Y4Zr3O12 (P-1, No. 2) was studied in Slack's formula on r2SCAN's elastic constants, where its lattice thermal conductivity at 300 K by Slack's formula equals 8.0 W/(m K).
Within r2SCAN+rVV10, Li3VO4 (Pmn21) is found to have a density of 2.73 g/cm³, an energy above competing phases of -147 meV/atom and a cohesive energy of 5.22 eV/atom.